First-principles data

zinc blende AlN doped with 8.33% La on the cation sites (fully relaxed Al44La4N48 supercell, one special quasi-random structure) was studied in PBEsol (remark: not checked against measurements), where its energy relative to the wurtzite phase equals 41.6 meV per formula unit.

zinc-blende-type AlN alloyed with Mg and Si at cation fractions of 25% and 25%, respectively (fully relaxed Al24Mg12Si12N48 supercell, one special quasi-random structure) was studied in HSE06 on r²SCAN+rVV10 geometries (remark: not checked against measurements), where its energy relative to the wurtzite phase equals 56.2 meV per formula unit.

GaN:Sr,Ti (8.33 and 8.33 cat%, respectively), layered hexagonal structure with the layers fixed flat (fully relaxed Ga40Sr4Ti4N48 supercell, one special quasi-random structure) was studied in LDA (remark: not checked against measurements), where its energy relative to the wurtzite phase equals 376.2 meV per formula unit.

Al0.75Sc0.25N with 2.08% cation-site Y doping in the layered-hexagonal (h-BN-type) phase, layers held planar (fully relaxed Al35Sc12YN48 supercell, one special quasi-random structure) was studied in LDA (remark: not checked against measurements), where its energy relative to the wurtzite phase equals 72.0 meV per formula unit.

Within r²SCAN+rVV10, zinc blende ZnO doped with 8.33% Be on the cation sites (fully relaxed Zn44Be4O48 supercell, one special quasi-random structure) (remark: not checked against measurements) is found to have an energy relative to the wurtzite phase of 15.5 meV per formula unit.

Within r²SCAN, AlN with 16.7% cation-site Cr doping in the layered-hexagonal (h-BN-type) phase, layers held planar (fully relaxed Al40Cr8N48 supercell, one special quasi-random structure) (remark: not checked against measurements; an electronic state is unsure) is found to have an energy relative to the wurtzite phase of 103.7 meV per formula unit.

Within r²SCAN+rVV10, zinc blende Al0.83Sc0.17N doped with 2.08% Y on the cation sites (fully relaxed Al39Sc8YN48 supercell, one special quasi-random structure) (remark: not checked against measurements) is found to have an energy relative to the wurtzite phase of 76.4 meV per formula unit.

rocksalt-structured GaN with 8.33% of its cation sites taken by Mg and 8.33% by Ti (fully relaxed Ga40Mg4Ti4N48 supercell, one special quasi-random structure) was studied in HSE06 on r²SCAN+rVV10 geometries (remark: the same calculation in r2SCAN+rVV10 missed its lab check), where its energy relative to the wurtzite phase equals 706.2 meV per formula unit.

Within PBEsol, NaCl-type Zn0.67Mg0.33O with Sr substituting 8.33% of the cations (fully relaxed Zn28Mg16Sr4O48 supercell, one special quasi-random structure) (remark: the same calculation in r2SCAN+rVV10 missed its lab check) is found to have an energy relative to the wurtzite phase of 79.4 meV per formula unit.

rocksalt-structured AlN with 6.25% of its cation sites taken by Zn and 2.08% by W (fully relaxed Al44Zn3WN48 supercell, one special quasi-random structure) was studied in r²SCAN+rVV10 (remark: this method missed its lab check), where its energy relative to the wurtzite phase equals 308.9 meV per formula unit.

Within r²SCAN+rVV10, zinc blende GaN with Mg on 16.7% of the cation sites and Nb on 8.33% of the cation sites (stress-free, one quasi-random Ga36Mg8Nb4N48 cell) (remark: not checked against measurements) is found to have an energy relative to the wurtzite phase of 79.8 meV per formula unit.

Within PBEsol, NaCl-type Al0.75Sc0.25N with Y substituting 16.7% of the cations (fully relaxed Al28Sc12Y8N48 supercell, one special quasi-random structure) (remark: the same calculation in r2SCAN+rVV10 missed its lab check) is found to have an energy relative to the wurtzite phase of 74.1 meV per formula unit.

Within r²SCAN+rVV10, zinc blende Al0.67Sc0.33N doped with 12.5% Gd on the cation sites (fully relaxed Al26Sc16Gd6N48 supercell, one special quasi-random structure) (remark: not checked against measurements) is found to have an energy relative to the wurtzite phase of 141.7 meV per formula unit.

Within r²SCAN+rVV10, rock salt GaN with Sc on 41.7% of the cation sites (stress-free, one quasi-random Ga28Sc20N48 cell) (remark: this method missed its lab check) is found to have an energy relative to the wurtzite phase of 192.6 meV per formula unit.

Within PBEsol, rock salt AlN with Ca on 16.7% of the cation sites and Ta on 8.33% of the cation sites (stress-free, one quasi-random Al36Ca8Ta4N48 cell) (remark: the same calculation in r2SCAN+rVV10 missed its lab check) is found to have an energy relative to the wurtzite phase of 175.4 meV per formula unit.

Within r²SCAN+rVV10, zinc-blende-type GaN alloyed with Zn and Si at cation fractions of 16.7% and 16.7%, respectively (fully relaxed Ga32Zn8Si8N48 supercell, one special quasi-random structure) (remark: not checked against measurements) is found to have an energy relative to the wurtzite phase of -16.5 meV per formula unit.

Within PBEsol, layered hexagonal (held flat) GaN with Mg on 8.33% of the cation sites and Si on 8.33% of the cation sites (stress-free, one quasi-random Ga40Mg4Si4N48 cell) (remark: not checked against measurements) is found to have an energy relative to the wurtzite phase of 414.3 meV per formula unit.

Within r²SCAN+rVV10, zinc blende AlN with In on 8.33% of the cation sites (stress-free, one quasi-random Al44In4N48 cell) (remark: not checked against measurements) is found to have an energy relative to the wurtzite phase of 26.5 meV per formula unit.

vacancy-compensated Sc-doped rocksalt ZnO (Sc on 4.17% and vacancies on 2.08% of all cation sites) (fully relaxed Zn45Sc2O48 supercell, one special quasi-random structure) was studied in r²SCAN+rVV10 (remark: this method missed its lab check), where its energy relative to the wurtzite phase equals 98.9 meV per formula unit.

zinc blende AlN doped with 8.33% Nd on the cation sites (fully relaxed Al44Nd4N48 supercell, one special quasi-random structure) was studied in LDA (remark: not checked against measurements), where its energy relative to the wurtzite phase equals 47.1 meV per formula unit.

Within HSE06 on r²SCAN+rVV10 geometries, rock salt AlN with Er on 8.33% of the cation sites (stress-free, one quasi-random Al44Er4N48 cell) (remark: the same calculation in r2SCAN+rVV10 missed its lab check) is found to have an energy relative to the wurtzite phase of 329.8 meV per formula unit.

Within LDA, zinc blende GaN with Ca on 8.33% of the cation sites and Hf on 8.33% of the cation sites (stress-free, one quasi-random Ga40Ca4Hf4N48 cell) (remark: not checked against measurements) is found to have an energy relative to the wurtzite phase of 26.1 meV per formula unit.

zinc-blende-type AlN alloyed with Ca and Zr at cation fractions of 8.33% and 8.33%, respectively (fully relaxed Al40Ca4Zr4N48 supercell, one special quasi-random structure) was studied in LDA (remark: not checked against measurements), where its energy relative to the wurtzite phase equals 60.3 meV per formula unit.

rock salt GaN with Mg on 16.7% of the cation sites and Hf on 16.7% of the cation sites (stress-free, one quasi-random Ga32Mg8Hf8N48 cell) was studied in LDA (remark: the same calculation in r2SCAN+rVV10 missed its lab check), where its energy relative to the wurtzite phase equals 369.4 meV per formula unit.